Calculated properties

Crystal	Space group	Theory	Phonon-limited resistivity at 300 K [μΩ cm]
gold indium antimonide (Au<sub>2</sub>In<sub>3</sub>Sb)	P-4m2, No. 115	r2SCAN	24.8
Ti<sub>2</sub>CN	Pmmn, No. 59	r2SCAN	14.3
intermetallic Mg<sub>3</sub>Rh<sub>2</sub>Au	Cmmm, No. 65	r2SCAN	4.9
zirconium tungsten boride (ZrW<sub>3</sub>B<sub>4</sub>)	Pmm2, No. 25	PBEsol	21.7
Zr3PtAl3Ge2	P-62m	PBEsol	189.8
intermetallic Ca<sub>2</sub>Mg<sub>3</sub>La	P4/mmm, No. 123	PBEsol	63.9
ordered BaGa<sub>1.5</sub>Al<sub>0.5</sub>	Cm, No. 8	PBEsol	62.3
Zr<sub>2</sub>BS	P6<sub>3</sub>/mmc, No. 194	r2SCAN	28.4